Relaxed structures from a DFT study of SiH2Cl2 adsorbed on hydroxylated monoclinic ZrO2(-111), with 2.3 terminal OH, 2.3 bridging OH and 2.3 H2O per nm²

They can include metastable forms and reference structures, such as a clean host or a free molecule. Learned potentials proposed many of the starting structures, and made any amorphous part.

A slab (Cl2H26O84SiZr36), relaxed in r2SCAN+rVV10 with the first 54 atoms held:
149
Lattice="11.9703 0 0 -4.9808 11.1149 0 0 0 32" pbc="T T F"
H 5.86 0.413 5.001
H 0.212 4.119 5
H 6.529 7.819 5
H 2.756 1.686 5.136
H 9.077 5.382 5.142
H 3.428 9.094 5.138
O 3.111 2.58 5.241
H 2.304 3.185 5.204
O -2.541 6.278 5.242
H 8.622 6.88 5.203
O 3.781 9.988 5.242
H 2.974 10.592 5.203
O 6.649 0.411 5.551
O 0.999 4.117 5.552
O 7.317 7.815 5.551
H 7.423 2.475 5.791
H 1.771 6.178 5.792
H -3.879 9.885 5.791
O 7.936 3.178 6.227
O 2.284 6.881 6.227
O -3.366 10.587 6.227
O 10.723 0.509 6.805
O 5.073 4.215 6.805
O -0.578 7.92 6.805
O 4.259 0.51 6.94
O -1.391 4.214 6.941
O 4.928 7.92 6.941
Zr 9.599 2.321 7.351
Zr 3.822 2.596 7.441
Zr 3.949 6.026 7.35
Zr -1.828 6.301 7.441
Zr -1.702 9.731 7.35
Zr 4.492 10.006 7.441
O 8.315 0.715 7.514
O 2.665 4.42 7.515
O -2.986 8.125 7.513
Zr 6.312 0.16 7.612
O 1.773 2 7.566
Zr 0.662 3.865 7.612
O 8.094 5.705 7.568
Zr 6.982 7.569 7.612
O 2.442 9.41 7.565
Zr 0.514 0.441 7.912
Zr 6.833 4.146 7.912
Zr 1.183 7.851 7.912
O 5.869 2.146 8.228
O 0.219 5.851 8.228
O 6.539 9.556 8.228
O -0.573 2.288 8.497
O 5.747 5.994 8.497
O 0.096 9.698 8.497
O 8.567 3.174 8.825
O 2.917 6.88 8.825
O -2.733 10.584 8.825
O 3.775 2.9 9.476
O -1.877 6.599 9.481
O 4.449 10.313 9.511
O 6.689 0.195 9.895
O 1.019 3.896 9.868
O 7.341 7.644 9.893
O 0.22 0.323 10.045
O 6.53 4.045 10.052
O 0.894 7.755 10.053
Zr 5.532 2.042 10.386
Zr -0.125 5.742 10.389
Zr 6.165 9.473 10.414
O 4.252 0.449 10.6
O -1.404 4.164 10.645
O 4.907 7.866 10.624
Zr -0.271 2.339 10.655
Zr 6.057 6.079 10.707
Zr 0.418 9.761 10.694
O 9.727 1.732 10.841
Zr 8.577 3.57 10.835
Zr -2.686 10.992 10.822
O 4.109 5.433 10.902
Zr 2.945 7.264 10.853
O -1.569 9.156 10.866
Zr 2.814 3.84 11.049
Zr -2.821 7.545 11.046
Zr 8.479 0.148 11.114
O 1.77 1.853 11.419
O 8.089 5.586 11.412
O 2.476 9.267 11.452
O 7.31 2.008 11.606
O 1.665 5.702 11.575
O -3.98 9.424 11.668
O 4.51 2.896 11.956
O -1.08 6.708 11.953
O 5.278 10.376 12.049
O -0.284 2.647 12.683
O 0.451 10.154 12.718
O 6.137 6.613 12.756
O 8.917 3.668 12.968
O 3.248 7.297 13.033
O -2.337 11.073 12.995
O 2.411 3.718 13.173
O -3.168 7.446 13.199
O 8.103 0.092 13.251
Zr 1.484 1.767 13.567
O 6.486 3.917 13.634
Zr 7.825 5.468 13.567
Zr 2.217 9.164 13.58
Zr -3.503 9.461 13.718
Zr 7.643 2.11 13.837
O -0.003 5.154 13.831
Zr 1.992 5.714 13.81
O 0.248 0.097 13.923
O 0.914 7.582 13.927
Zr 4.489 3.307 13.972
Zr -1.114 7.006 13.999
O 5.701 1.485 14.12
Zr 5.172 10.89 14.13
Zr -1.282 3.614 14.15
Zr 4.976 7.178 14.347
Zr -0.57 11.029 14.274
O 9.68 1.728 14.449
O 4.047 5.302 14.358
O 4.13 9.129 14.449
O -1.627 9.076 14.458
O 3.229 1.739 14.663
O -2.369 5.409 14.679
O 6.75 8.623 14.803
O 0.409 2.761 15.218
O 1.174 10.076 15.215
O 6.731 6.141 15.3
H 0.936 3.449 15.666
O 7.596 2.833 15.82
O 1.644 5.376 15.855
H 6.564 5.452 15.949
H 1.044 9.602 16.043
H 6.147 3.163 16.216
O 5.14 3.366 16.188
H 0.419 6.253 16.182
O -0.43 6.835 16.191
H -3.319 7.55 16.259
Si 7.471 8.44 16.291
O -3.669 9.93 16.312
H 8.172 2.382 16.448
H 2.401 5.641 16.403
H -4.346 10.635 16.428
O -1.159 10.952 16.508
H 4.947 4.194 16.647
H -2.02 10.476 16.586
Cl 5.462 10.95 16.665
H 3.636 0.755 16.751
H -1.07 6.394 16.759
Cl 4.164 7.042 16.78
H 6.608 8.236 17.451

A slab (Cl2H26O84SiZr36), relaxed in r2SCAN+rVV10 with the first 54 atoms held:
149
Lattice="11.9703 0 0 -4.9808 11.1149 0 0 0 32" pbc="T T F"
H 5.86 0.413 5.001
H 0.212 4.119 5
H 6.529 7.819 5
H 2.756 1.686 5.136
H 9.077 5.382 5.142
H 3.428 9.094 5.138
O 3.111 2.58 5.241
H 2.304 3.185 5.204
O -2.541 6.278 5.242
H 8.622 6.88 5.203
O 3.781 9.988 5.242
H 2.974 10.592 5.203
O 6.649 0.411 5.551
O 0.999 4.117 5.552
O 7.317 7.815 5.551
H 7.423 2.475 5.791
H 1.771 6.178 5.792
H -3.879 9.885 5.791
O 7.936 3.178 6.227
O 2.284 6.881 6.227
O -3.366 10.587 6.227
O 10.723 0.509 6.805
O 5.073 4.215 6.805
O -0.578 7.92 6.805
O 4.259 0.51 6.94
O -1.391 4.214 6.941
O 4.928 7.92 6.941
Zr 9.599 2.321 7.351
Zr 3.822 2.596 7.441
Zr 3.949 6.026 7.35
Zr -1.828 6.301 7.441
Zr -1.702 9.731 7.35
Zr 4.492 10.006 7.441
O 8.315 0.715 7.514
O 2.665 4.42 7.515
O -2.986 8.125 7.513
Zr 6.312 0.16 7.612
O 1.773 2 7.566
Zr 0.662 3.865 7.612
O 8.094 5.705 7.568
Zr 6.982 7.569 7.612
O 2.442 9.41 7.565
Zr 0.514 0.441 7.912
Zr 6.833 4.146 7.912
Zr 1.183 7.851 7.912
O 5.869 2.146 8.228
O 0.219 5.851 8.228
O 6.539 9.556 8.228
O -0.573 2.288 8.497
O 5.747 5.994 8.497
O 0.096 9.698 8.497
O 8.567 3.174 8.825
O 2.917 6.88 8.825
O -2.733 10.584 8.825
O 3.773 2.905 9.487
O -1.871 6.619 9.49
O 4.454 10.32 9.495
O 6.677 0.201 9.883
O 1.027 3.91 9.87
O 7.351 7.625 9.886
O 6.537 4.043 10.047
O 0.223 0.332 10.051
O 0.884 7.746 10.053
Zr 5.519 2.047 10.392
Zr -0.129 5.746 10.398
Zr 6.185 9.456 10.395
O 4.245 0.458 10.626
O -1.413 4.159 10.59
O 4.915 7.869 10.616
Zr -0.26 2.353 10.65
Zr 6.058 6.062 10.667
Zr 0.412 9.758 10.689
Zr 8.59 3.565 10.842
Zr 2.937 7.269 10.845
Zr -2.698 10.983 10.842
O 9.748 1.731 10.877
O 4.096 5.446 10.861
O -1.566 9.142 10.879
Zr 8.467 0.146 11.077
Zr 2.814 3.866 11.071
Zr -2.822 7.542 11.075
O 1.784 1.869 11.43
O 8.09 5.571 11.433
O 2.466 9.275 11.428
O 7.312 2 11.604
O 1.662 5.711 11.602
O -3.989 9.42 11.642
O 4.553 2.985 11.97
O -1.121 6.615 11.997
O 5.235 10.356 12.007
O -0.202 2.836 12.659
O 6.095 6.502 12.706
O 0.424 10.145 12.706
O 8.933 3.64 12.983
O 3.307 7.325 13
O -2.362 11.065 13.008
O 8.117 0.046 13.221
O 2.46 3.783 13.224
O -3.182 7.467 13.235
Zr 1.501 1.796 13.57
Zr 7.836 5.462 13.579
Zr 2.182 9.16 13.569
O 0.868 7.618 13.705
O 0.233 0.203 13.838
Zr 7.677 2.032 13.833
O 6.572 3.878 13.849
Zr -3.63 9.47 13.776
Zr 2.045 5.781 13.862
O 5.663 1.466 13.984
Zr 4.524 3.325 13.998
Zr -1.122 7.022 14.044
Zr 5.195 10.739 14.032
O 0.082 5.194 14.149
Zr -1.258 3.606 14.162
Zr 5.064 7.286 14.222
O 6.42 8.899 14.171
Zr -0.597 11.021 14.237
O 9.711 1.702 14.464
O 4.103 5.347 14.513
O -1.643 9.089 14.565
O 3.237 1.762 14.676
O -2.385 5.404 14.684
O 3.975 9.117 14.655
O 1.154 10.076 15.242
O 0.325 2.616 15.253
O 6.698 6.276 15.262
H 1.695 10.767 15.661
H 0.021 1.874 15.801
O 2.04 6.461 15.837
O 7.358 1.752 15.913
H 7.221 6.594 16.018
O -3.689 9.692 16.097
H 6.095 2.692 16.229
O 5.25 3.253 16.223
H 0.607 6.874 16.189
O -0.357 7.215 16.179
H -0.275 8.166 16.328
H -2.789 9.355 16.256
H 5.545 4.16 16.383
H 3.794 1.166 16.546
H 8.155 1.75 16.453
H 2.61 6.019 16.471
O 4.107 0.245 16.556
Cl 5.809 11.066 16.674
H 5.989 8.402 16.881
H 4.913 0.215 17.083
Si 7.18 9.173 17.275
Cl 8.358 7.381 17.755
H 7.304 9.807 18.591

A slab (Cl2H26O84SiZr36), relaxed in r2SCAN+rVV10 with the first 54 atoms held:
149
Lattice="11.9703 0 0 -4.9808 11.1149 0 0 0 32" pbc="T T F"
H 5.86 0.413 5.001
H 0.212 4.119 5
H 6.529 7.819 5
H 2.756 1.686 5.136
H 9.077 5.382 5.142
H 3.428 9.094 5.138
O 3.111 2.58 5.241
H 2.304 3.185 5.204
O -2.541 6.278 5.242
H 8.622 6.88 5.203
O 3.781 9.988 5.242
H 2.974 10.592 5.203
O 6.649 0.411 5.551
O 0.999 4.117 5.552
O 7.317 7.815 5.551
H 7.423 2.475 5.791
H 1.771 6.178 5.792
H -3.879 9.885 5.791
O 7.936 3.178 6.227
O 2.284 6.881 6.227
O -3.366 10.587 6.227
O 10.723 0.509 6.805
O 5.073 4.215 6.805
O -0.578 7.92 6.805
O 4.259 0.51 6.94
O -1.391 4.214 6.941
O 4.928 7.92 6.941
Zr 9.599 2.321 7.351
Zr 3.822 2.596 7.441
Zr 3.949 6.026 7.35
Zr -1.828 6.301 7.441
Zr -1.702 9.731 7.35
Zr 4.492 10.006 7.441
O 8.315 0.715 7.514
O 2.665 4.42 7.515
O -2.986 8.125 7.513
Zr 6.312 0.16 7.612
O 1.773 2 7.566
Zr 0.662 3.865 7.612
O 8.094 5.705 7.568
Zr 6.982 7.569 7.612
O 2.442 9.41 7.565
Zr 0.514 0.441 7.912
Zr 6.833 4.146 7.912
Zr 1.183 7.851 7.912
O 5.869 2.146 8.228
O 0.219 5.851 8.228
O 6.539 9.556 8.228
O -0.573 2.288 8.497
O 5.747 5.994 8.497
O 0.096 9.698 8.497
O 8.567 3.174 8.825
O 2.917 6.88 8.825
O -2.733 10.584 8.825
O 3.777 2.906 9.482
O -1.877 6.606 9.49
O 4.453 10.316 9.505
O 6.68 0.197 9.886
O 1.024 3.906 9.872
O 7.35 7.636 9.885
O 6.533 4.038 10.047
O 0.886 7.75 10.049
O 0.222 0.327 10.053
Zr 5.522 2.044 10.395
Zr -0.13 5.748 10.398
Zr 6.181 9.457 10.397
O 4.245 0.454 10.613
O -1.406 4.162 10.636
O 4.912 7.869 10.61
Zr -0.262 2.348 10.66
Zr 6.063 6.058 10.661
Zr 0.408 9.762 10.686
Zr 8.586 3.558 10.841
Zr 2.939 7.271 10.844
Zr -2.695 10.987 10.842
O 9.74 1.724 10.854
O 4.104 5.438 10.879
O -1.574 9.154 10.863
Zr 8.464 0.146 11.093
Zr 2.821 3.853 11.06
Zr -2.825 7.549 11.072
O 1.784 1.868 11.43
O 8.101 5.569 11.419
O 2.454 9.274 11.435
O 7.315 1.993 11.602
O 1.661 5.712 11.594
O -3.989 9.428 11.665
O 4.527 2.922 11.975
O -1.088 6.704 11.979
O 5.247 10.356 12.033
O -0.243 2.715 12.681
O 6.113 6.543 12.678
O 0.423 10.153 12.713
O 8.935 3.634 12.983
O 3.27 7.327 12.988
O -2.363 11.073 13.018
O 8.1 0.046 13.242
O 2.472 3.774 13.204
O -3.202 7.438 13.221
Zr 1.509 1.798 13.574
O 6.511 3.906 13.646
Zr 7.829 5.448 13.569
Zr 2.176 9.166 13.578
Zr 7.684 2.059 13.843
Zr 2.01 5.743 13.838
Zr -3.6 9.448 13.778
O 0.008 5.165 13.917
O 0.913 7.58 13.932
O 0.259 0.208 13.986
Zr 4.525 3.344 14.009
Zr -1.138 7.011 14.029
O 5.703 1.487 14.124
Zr 5.194 10.733 14.057
Zr -1.272 3.585 14.173
Zr 5.065 7.289 14.184
O 6.451 8.887 14.239
Zr -0.596 11.03 14.262
O 9.746 1.64 14.428
O 4.056 5.42 14.523
O -1.666 9.058 14.503
O 3.967 9.084 14.648
O 3.253 1.776 14.69
O -2.387 5.405 14.689
O 0.432 2.77 15.249
O 1.11 10.056 15.223
O 6.654 6.216 15.252
H 0.94 3.5 15.655
O 7.681 2.704 15.818
O 1.668 5.384 15.901
H -4.277 10.905 15.941
H 7.209 6.601 15.952
H 0.901 9.499 15.98
H 6.236 3.161 16.183
O 5.304 3.571 16.152
H 5.487 4.524 16.175
O -0.397 6.935 16.218
O -3.837 10.066 16.186
H 0.391 6.306 16.274
H 8.276 2.271 16.437
H 2.457 5.389 16.451
O -1.197 10.964 16.511
H -1.994 10.405 16.587
H 3.49 0.752 16.7
Cl 5.504 10.944 16.806
H -1.052 6.697 16.884
H 6.031 8.306 16.864
Si 7.103 9.235 17.255
Cl 8.569 7.58 17.407
H 7.2 9.687 18.648

A slab (Cl2H26O84SiZr36), relaxed in r2SCAN+rVV10 with the first 54 atoms held:
149
Lattice="11.9703 0 0 -4.9808 11.1149 0 0 0 32" pbc="T T F"
H 5.86 0.413 5.001
H 0.212 4.119 5
H 6.529 7.819 5
H 2.756 1.686 5.136
H 9.077 5.382 5.142
H 3.428 9.094 5.138
O 3.111 2.58 5.241
H 2.304 3.185 5.204
O -2.541 6.278 5.242
H 8.622 6.88 5.203
O 3.781 9.988 5.242
H 2.974 10.592 5.203
O 6.649 0.411 5.551
O 0.999 4.117 5.552
O 7.317 7.815 5.551
H 7.423 2.475 5.791
H 1.771 6.178 5.792
H -3.879 9.885 5.791
O 7.936 3.178 6.227
O 2.284 6.881 6.227
O -3.366 10.587 6.227
O 10.723 0.509 6.805
O 5.073 4.215 6.805
O -0.578 7.92 6.805
O 4.259 0.51 6.94
O -1.391 4.214 6.941
O 4.928 7.92 6.941
Zr 9.599 2.321 7.351
Zr 3.822 2.596 7.441
Zr 3.949 6.026 7.35
Zr -1.828 6.301 7.441
Zr -1.702 9.731 7.35
Zr 4.492 10.006 7.441
O 8.315 0.715 7.514
O 2.665 4.42 7.515
O -2.986 8.125 7.513
Zr 6.312 0.16 7.612
O 1.773 2 7.566
Zr 0.662 3.865 7.612
O 8.094 5.705 7.568
Zr 6.982 7.569 7.612
O 2.442 9.41 7.565
Zr 0.514 0.441 7.912
Zr 6.833 4.146 7.912
Zr 1.183 7.851 7.912
O 5.869 2.146 8.228
O 0.219 5.851 8.228
O 6.539 9.556 8.228
O -0.573 2.288 8.497
O 5.747 5.994 8.497
O 0.096 9.698 8.497
O 8.567 3.174 8.825
O 2.917 6.88 8.825
O -2.733 10.584 8.825
O 3.77 2.897 9.49
O -1.875 6.608 9.491
O 4.44 10.295 9.486
O 6.68 0.184 9.875
O 1.029 3.917 9.879
O 7.334 7.609 9.886
O 0.22 0.339 10.045
O 6.537 4.047 10.051
O 0.895 7.739 10.05
Zr 5.526 2.035 10.381
Zr -0.135 5.751 10.393
Zr 6.188 9.453 10.395
O 4.256 0.452 10.648
O -1.407 4.167 10.622
Zr -0.26 2.35 10.655
Zr 6.055 6.062 10.712
O 4.914 7.861 10.674
Zr 0.415 9.745 10.662
Zr 8.584 3.568 10.834
O -1.562 9.145 10.837
Zr -2.71 10.973 10.836
O 9.743 1.735 10.855
O 4.08 5.436 10.862
Zr 2.947 7.253 10.864
Zr 8.475 0.144 11.065
Zr 2.814 3.853 11.076
Zr -2.837 7.568 11.07
O 1.793 1.871 11.433
O 8.099 5.577 11.438
O 2.466 9.242 11.468
O 7.311 2.004 11.588
O 1.649 5.713 11.645
O -3.987 9.414 11.595
O 4.569 2.978 11.96
O -1.082 6.699 11.983
O 5.227 10.381 11.969
O -0.221 2.782 12.669
O 0.427 10.079 12.69
O 6.049 6.41 12.764
O 8.924 3.62 12.974
O -2.368 11.03 12.977
O 3.274 7.281 13.108
O 8.116 0.068 13.196
O 2.505 3.762 13.242
O -3.185 7.471 13.223
Zr 1.508 1.758 13.566
Zr 7.809 5.456 13.572
Zr 2.174 9.158 13.607
O 0.219 0.228 13.718
Zr 7.684 2.022 13.833
Zr -3.602 9.478 13.845
O 5.676 1.421 13.908
O 6.579 3.842 13.916
Zr 1.964 5.733 13.884
Zr 4.559 3.181 13.983
O 0.015 5.188 13.998
Zr -1.161 7.014 14.011
O 0.905 7.588 14.047
Zr 5.193 10.781 14.003
Zr -1.284 3.589 14.149
O 6.379 8.938 14.076
Zr -0.607 10.948 14.169
Zr 5.092 7.42 14.339
O 9.711 1.718 14.523
O -1.551 9.064 14.461
O 4.153 5.287 14.6
O 3.944 9.22 14.629
O 3.278 1.656 14.675
O -2.386 5.383 14.683
O 0.371 2.65 15.248
O 6.848 6.404 15.197
O 1.082 10.149 15.272
H 4.024 5.338 15.562
H 1.596 10.872 15.681
H 0.886 3.269 15.785
O 7.319 1.657 15.887
O 1.928 5.343 15.929
O -3.692 9.946 15.86
H 7.103 6.585 16.103
H 11.16 0.804 16.215
O 5.222 3.175 16.239
H 6.838 10.509 16.227
O 5.946 10.98 16.16
H 6.025 2.559 16.257
O -0.972 7.199 16.322
H 8.091 1.632 16.46
H 5.579 4.036 16.492
H -3.04 9.586 16.465
H -0.29 7.841 16.558
Cl 4.523 7.207 16.838
H -0.842 6.413 16.883
Si 1.771 5.63 17.486
H 1.54 7.047 17.837
Cl -0.069 4.714 18.054
H 2.763 4.966 18.349

A slab (H24O84Zr36), relaxed in r2SCAN+rVV10 with the first 54 atoms held:
144
Lattice="11.9703 0 0 -4.9808 11.1149 0 0 0 28" pbc="T T F"
H 5.86 0.413 5.001
H 0.212 4.119 5
H 6.529 7.819 5
H 2.756 1.686 5.136
H 9.077 5.382 5.142
H 3.428 9.094 5.138
O 3.111 2.58 5.241
H 2.304 3.185 5.204
O -2.541 6.278 5.242
H 8.622 6.88 5.203
O 3.781 9.988 5.242
H 2.974 10.592 5.203
O 6.649 0.411 5.551
O 0.999 4.117 5.552
O 7.317 7.815 5.551
H 7.423 2.475 5.791
H 1.771 6.178 5.792
H -3.879 9.885 5.791
O 7.936 3.178 6.227
O 2.284 6.881 6.227
O -3.366 10.587 6.227
O 10.723 0.509 6.805
O 5.073 4.215 6.805
O -0.578 7.92 6.805
O 4.259 0.51 6.94
O -1.391 4.214 6.941
O 4.928 7.92 6.941
Zr 3.949 6.026 7.35
Zr -1.702 9.731 7.35
Zr 9.599 2.321 7.351
Zr 3.822 2.596 7.441
Zr -1.828 6.301 7.441
Zr 4.492 10.006 7.441
O 8.315 0.715 7.514
O 2.665 4.42 7.515
O -2.986 8.125 7.513
Zr 6.312 0.16 7.612
O 1.773 2 7.566
Zr 0.662 3.865 7.612
O 8.094 5.705 7.568
Zr 6.982 7.569 7.612
O 2.442 9.41 7.565
Zr 0.514 0.441 7.912
Zr 6.833 4.146 7.912
Zr 1.183 7.851 7.912
O 5.869 2.146 8.228
O 0.219 5.851 8.228
O 6.539 9.556 8.228
O -0.573 2.288 8.497
O 5.747 5.994 8.497
O 0.096 9.698 8.497
O 8.567 3.174 8.825
O 2.917 6.88 8.825
O -2.733 10.584 8.825
O 3.766 2.891 9.494
O -1.879 6.6 9.492
O 4.446 10.298 9.489
O 6.666 0.204 9.875
O 1.023 3.899 9.879
O 7.349 7.603 9.877
O 0.222 0.332 10.044
O 6.538 4.04 10.045
O 0.887 7.744 10.052
Zr 5.508 2.044 10.395
Zr -0.132 5.747 10.398
Zr 6.207 9.44 10.377
O -1.402 4.154 10.647
O 4.243 0.456 10.666
Zr -0.261 2.344 10.653
Zr 6.061 6.046 10.668
O 4.928 7.872 10.666
Zr 0.41 9.754 10.688
O 9.731 1.735 10.831
Zr 8.588 3.56 10.846
O 4.085 5.441 10.833
Zr 2.938 7.263 10.843
O -1.561 9.137 10.866
Zr -2.711 10.957 10.857
Zr 8.451 0.16 11.045
Zr 2.811 3.862 11.081
Zr -2.83 7.548 11.086
O 2.476 9.271 11.426
O 1.779 1.851 11.453
O 8.099 5.555 11.457
O 7.302 2.006 11.608
O 1.665 5.707 11.603
O -3.994 9.408 11.614
O 4.57 3.015 11.978
O -1.101 6.645 11.986
O 5.271 10.453 11.954
O -0.254 2.696 12.694
O 6.06 6.385 12.702
O 0.442 10.133 12.701
O 8.922 3.588 13.009
O 3.291 7.318 13.012
O -2.42 11.03 13.041
O 8.132 0.047 13.187
O 2.442 3.759 13.23
O -3.178 7.441 13.226
Zr 1.496 1.754 13.59
Zr 7.822 5.456 13.609
Zr 2.175 9.156 13.569
O 0.885 7.599 13.756
Zr 7.673 2.005 13.857
Zr 2.038 5.757 13.875
O 6.332 8.874 13.909
Zr -3.626 9.406 13.917
Zr 5.208 10.697 13.921
O 5.668 1.456 13.96
Zr 4.524 3.31 14.006
O 6.589 3.873 13.985
Zr -1.124 7.008 14.028
O 0.247 0.163 14.143
O 0.065 5.152 14.08
Zr -1.27 3.579 14.176
Zr 5.06 7.277 14.187
Zr -0.61 10.995 14.228
O 4.099 5.325 14.53
O -1.539 9.072 14.502
O 9.713 1.646 14.584
O 3.244 1.748 14.661
O -2.381 5.383 14.691
O 3.978 9.154 14.681
O 1.169 10.088 15.241
O 0.35 2.667 15.289
O 6.742 6.458 15.263
H 7.275 7.203 15.646
H 1.699 10.81 15.627
H 0.064 1.897 15.793
O 7.306 1.651 15.935
O 1.967 6.316 15.882
O -3.885 8.787 15.865
H 6.051 2.588 16.246
H 0.537 6.793 16.234
O -0.401 7.195 16.203
O 5.192 3.132 16.273
H -0.244 8.148 16.255
H -3.077 8.731 16.383
O 4.146 0.253 16.543
H 8.109 1.695 16.462
H 5.464 4.03 16.503
H 2.557 5.869 16.494
H 3.948 1.203 16.577
H 4.965 0.11 17.031

A slab (H24O84Zr36), relaxed in r2SCAN+rVV10 with the first 54 atoms held:
144
Lattice="11.9703 0 0 -4.9808 11.1149 0 0 0 28" pbc="T T F"
H 5.86 0.413 5.001
H 0.212 4.119 5
H 6.529 7.819 5
H 2.756 1.686 5.136
H 9.077 5.382 5.142
H 3.428 9.094 5.138
O 3.111 2.58 5.241
H 2.304 3.185 5.204
O -2.541 6.278 5.242
H 8.622 6.88 5.203
O 3.781 9.988 5.242
H 2.974 10.592 5.203
O 6.649 0.411 5.551
O 0.999 4.117 5.552
O 7.317 7.815 5.551
H 7.423 2.475 5.791
H 1.771 6.178 5.792
H -3.879 9.885 5.791
O 7.936 3.178 6.227
O 2.284 6.881 6.227
O -3.366 10.587 6.227
O 10.723 0.509 6.805
O 5.073 4.215 6.805
O -0.578 7.92 6.805
O 4.259 0.51 6.94
O -1.391 4.214 6.941
O 4.928 7.92 6.941
Zr 3.949 6.026 7.35
Zr -1.702 9.731 7.35
Zr 9.599 2.321 7.351
Zr 3.822 2.596 7.441
Zr -1.828 6.301 7.441
Zr 4.492 10.006 7.441
O 8.315 0.715 7.514
O 2.665 4.42 7.515
O -2.986 8.125 7.513
Zr 6.312 0.16 7.612
O 1.773 2 7.566
Zr 0.662 3.865 7.612
O 8.094 5.705 7.568
Zr 6.982 7.569 7.612
O 2.442 9.41 7.565
Zr 0.514 0.441 7.912
Zr 6.833 4.146 7.912
Zr 1.183 7.851 7.912
O 5.869 2.146 8.228
O 0.219 5.851 8.228
O 6.539 9.556 8.228
O -0.573 2.288 8.497
O 5.747 5.994 8.497
O 0.096 9.698 8.497
O 8.567 3.174 8.825
O 2.917 6.88 8.825
O -2.733 10.584 8.825
O 3.775 2.904 9.488
O -1.88 6.607 9.496
O 4.452 10.313 9.489
O 6.67 0.202 9.879
O 1.024 3.906 9.879
O 7.356 7.616 9.873
O 6.538 4.042 10.046
O 0.887 7.748 10.05
O 0.219 0.329 10.051
Zr 5.513 2.043 10.398
Zr -0.135 5.753 10.397
Zr 6.206 9.44 10.373
O 4.242 0.454 10.64
O -1.403 4.159 10.649
O 4.919 7.868 10.607
Zr -0.258 2.345 10.661
Zr 6.065 6.053 10.658
Zr 0.404 9.76 10.692
Zr 8.589 3.558 10.842
Zr 2.942 7.271 10.839
O 9.736 1.724 10.851
O 4.103 5.439 10.877
O -1.57 9.149 10.86
Zr -2.71 10.968 10.858
Zr 8.446 0.152 11.056
Zr 2.818 3.855 11.069
Zr -2.833 7.563 11.093
O 1.783 1.861 11.444
O 8.109 5.562 11.439
O 2.466 9.269 11.427
O 7.306 2.009 11.606
O 1.665 5.717 11.602
O -3.998 9.414 11.636
O 4.546 2.951 11.982
O -1.085 6.706 11.98
O 5.234 10.357 11.977
O -0.261 2.687 12.69
O 6.119 6.537 12.669
O 0.456 10.149 12.709
O 8.931 3.609 13.002
O 3.285 7.331 13
O -2.379 11.049 13.038
O 8.115 0.061 13.198
O 2.476 3.772 13.209
O -3.205 7.436 13.252
Zr 1.501 1.766 13.59
Zr 7.851 5.466 13.578
Zr 2.18 9.174 13.58
O 6.523 3.927 13.762
Zr 2.024 5.734 13.846
O 0.219 0.204 13.939
Zr 7.686 2.051 13.854
O 0.028 5.139 13.91
Zr -3.576 9.45 13.904
Zr 5.21 10.718 13.93
Zr 4.525 3.334 14.012
Zr -1.112 7.006 14.02
O 0.946 7.569 13.978
O 5.715 1.486 14.092
Zr -1.261 3.571 14.178
Zr 5.071 7.302 14.162
O 6.412 8.898 14.197
Zr -0.596 11.021 14.268
O -1.528 9.017 14.398
O 9.728 1.597 14.537
O 4.065 5.41 14.576
O 3.261 1.771 14.659
O -2.369 5.382 14.703
O 3.971 9.136 14.674
O 1.155 10.094 15.223
O 0.428 2.76 15.269
O 6.674 6.314 15.265
H 0.944 3.494 15.654
H 6.385 5.525 15.736
O 7.619 2.698 15.87
O 1.656 5.364 15.916
H 0.909 9.55 15.979
O -3.448 9.85 15.957
H 6.223 2.998 16.231
O 5.206 3.233 16.236
H 0.38 6.255 16.257
O -0.456 6.83 16.252
H -4.214 10.262 16.364
H -2.149 10.424 16.38
O -1.215 10.882 16.446
H 8.195 2.224 16.475
H 2.447 5.42 16.458
H 3.591 0.681 16.706
H 5.068 3.997 16.8
H -1.123 6.357 16.761
